Calculated properties

[optB88-vdW//r2SCAN+rVV10] Cu (111), bare, reaction HfCp(NMe2)3 → C11H22HfN3* + H* (by C-H scission; HfCp(NMe2)3 = (cyclopentadienyl)tris(dimethylamido)hafnium) at a full inhibitor layer of CF3COOH (bound by CF3COOH → C2O2F3* + ½ H2; 6.1 per nm²), surface cell area 1.48 nm² (remark: not checked against measurements; a higher saddle may lie on the way; a surface atom is drawn up, over an unknown barrier; an unconfirmed saddle; the adsorbed precursor is ionized, so this holds only at about one per cell; the inhibitors move aside, over an unknown barrier): activation energy Ea referenced to the adsorbed state = 2.59 eV